Calculated properties

GW (G0W0 from PBEsol) gives a sheet of ordered GaSe0.5S0.5 (#10) (1L) a calculated band gap of 3.73 eV.